monoclinic K₃YF₆ was studied in HSEsol, where its E_f equals -3.48 eV per atom.
Within r²SCAN+rVV10, monoclinic Pb₃Bi(PO₄)₃ (Cc, No. 9) is found to have an E_f of -2.12 eV per atom.